Simulation summary

CaRh2GaSi (P4/nmm); r²SCAN; formation energy per atom -0.93 eV per atom
Ga1 In2 Sr6 (Fmmm, orthorhombic); r²SCAN; average QTAIM charge of Sr 1.07 e; average QTAIM charge of In -2.12 e; average QTAIM charge of Ga -2.19 e
Bi1 Np3 Rb4 Te8 (R$\bar{3}$m, rhombohedral); HSE; calculated band-gap energy 1.79 eV
Mn3 N1 (Amm2, orthorhombic); r²SCAN; shear modulus G 87.7 GPa; Young's modulus 204 GPa; Poisson coefficient 0.16; ρ 6.18 g/cm^3; bulk modulus of elasticity 102 GPa; universal anisotropy 0.25
Ag1 Cl6 U1 (C2/m, monoclinic); r2SCAN+rVV10; density-of-states mass m$_d$* for holes 3.3 mₑ; VB effective density of states at room temperature 1.5e+20 cm^-3; E(VB) − E(VB−1) in the spin channel of the valence-band maximum 0.16 eV
Mn2 Pd5 Si1 (Pbam, orthorhombic); r²SCAN; V$_{zz}$ at the Mn nucleus 0.86 ×10²¹ V/m²; (V$_{xx}$ − V$_{yy}$)/V$_{zz}$ at the Mn site 0.45; magnitude of the Mn quadrupole coupling constant 6.86 MHz; max. NQR freq. (Mn) 1.98 MHz; V$_{zz}$ at the Si nucleus 2.34 ×10²¹ V/m²; (V$_{xx}$ − V$_{yy}$)/V$_{zz}$ at the Si site 0.19
Pt1 Y1 Zn4 (Cmcm, orthorhombic); r²SCAN; mean atoms-in-molecules (AIM) basin volume for Y 15.7 Å3; mean atoms-in-molecules (AIM) basin volume for Pt 23.1 Å3; mean atoms-in-molecules (AIM) basin volume for Zn 16.5 Å3
CaSO4·2H2O (C2/c); HSE; calculated smallest direct gap 7.90 eV; calculated band-gap energy (incl. SOC) 7.89 eV
Ba1 Co2 Sn8 (Cccm, orthorhombic); r²SCAN; Ba 5d partial density of states at the Fermi level per eV per Ba atom 0.33; Co 3d partial density of states at the Fermi level per eV per Co atom 0.72; Sn 5s partial density of states at the Fermi level per eV per Sn atom 0.064; Sn 5p partial density of states at the Fermi level per eV per Sn atom 0.29
Ag1 Ba1 S3 Tb1 (C2/m, monoclinic); r2SCAN+rVV10; average QTAIM charge of Ag 0.37 e; average QTAIM charge of Ba 1.47 e; average QTAIM charge of Tb 1.96 e; average QTAIM charge of S -1.27 e
Cu1 O15 V6 (P1, triclinic); r2SCAN+U; mean atoms-in-molecules (AIM) basin volume for Cu 13.1 Å3; mean atoms-in-molecules (AIM) basin volume for V 6.8 Å3; mean atoms-in-molecules (AIM) basin volume for O 13.9 Å3
Ni3 O6 Po1 (R3, rhombohedral); r2SCAN+U; V$_{zz}$ at the Po nucleus 3.19 ×10²¹ V/m²; (V$_{xx}$ − V$_{yy}$)/V$_{zz}$ at the Po site 0.00
Ir1 Sn1 Te1 (P2$_1$, monoclinic), 119Sn Mössbauer resonance; r²SCAN; mean isomer shift δ with respect to CaSnO$_3$ or SnO$_2$ 1.98 mm/s
Cu1 Ga1 Mg2 S4 (I$\bar{4}$2m, tetragonal); r²SCAN; effective mass of electrons 0.26 mₑ
double perovskite LiSm$_2$OsO$_6$; r²SCAN; net non-4f magnetic moment 0.00 μB per formula unit
Nb2 Ni3 Pt4 (C2/m, monoclinic); r²SCAN; minimum Nb–Ni interatomic distance 2.59 Å; minimum Ni–Pt interatomic distance 2.62 Å; minimum Pt–Pt interatomic distance 2.70 Å
MoPt2-type VPt$_2$; r²SCAN; V$_{zz}$ at the V nucleus 3.01 ×10²¹ V/m²; (V$_{xx}$ − V$_{yy}$)/V$_{zz}$ at the V site 0.53; magnitude of the V quadrupole coupling constant 3.79 MHz; max. NQR freq. (V) 0.787 MHz
Pd7Ge2Te (I4/mmm); r²SCAN; ratio of absorption cross-section to particle volume for a small sphere suspended in water at wavelengths of 400 to 700 nm 19 μm²/μm³; ratio of absorption cross-section to particle volume for a small sphere suspended in water at wavelengths of 700 to 1350 nm 6.0 μm²/μm³
Al1 Ba1 Sr1 (I4mm, tetragonal); r²SCAN; resistivity–mean free path product along the worst axis 41.3 ×10⁻¹⁶ Ω m²; charge-current spin polarization P$_j$ 2 %
Sc4AuCSb (Cmcm); r²SCAN; ratio of absorption cross-section to particle volume for a small sphere suspended in water at wavelengths of 400 to 700 nm 14 μm²/μm³; ratio of absorption cross-section to particle volume for a small sphere suspended in water at wavelengths of 700 to 1350 nm 6.7 μm²/μm³
F8 Na3 Re1 (I4/mmm, tetragonal); r²SCAN; minimum Re–F interatomic distance 2.01 Å; minimum Na–F interatomic distance 2.35 Å
O8 Sn1 Ti1 Zr2 (P2, monoclinic); HSE; calculated smallest direct gap 4.68 eV; calculated band-gap energy (incl. SOC) 4.61 eV; calculated minimum direct band gap with spin-orbit coupling 4.66 eV
NaTlAg2Cl6 (R3); r2SCAN+rVV10 shifted to the HSE06 gap; long-wavelength index of refraction 1.97; high-frequency dielectric constant ε$_∞$ 3.90; real part of the complex refractive index at 589 nm 2.11; birefringence Δn at long wavelengths 0.030; birefringence at 589 nm 0.054; direct-transition absorption onset at α = 1 × 10⁴ cm⁻¹ 2.41 eV
Fe3 Mn1 P4 (Pm, monoclinic); r²SCAN; resistivity–mean free path product along the worst axis 66.9 ×10⁻¹⁶ Ω m²